{"formula": "the reaction NH3* + Br* → NH2* + HBr* on Mo(111)", "xc": "rev-vdW-DF2", "remark": "not checked against measurements", "reaction energy (each species adsorbed separately) [eV]": 1.81}
{"formula": "RuOF* → RuF* + O* on Ru(0001) precovered with 5.9 N/nm²", "case": "slab area 1.02 × 10⁻¹⁴ cm² per cell", "xc": "r2SCAN+rVV10//rev-vdW-DF2", "remark": "this method puts whole depositions too far uphill", "reaction energy (each species adsorbed separately) [eV]": -0.36}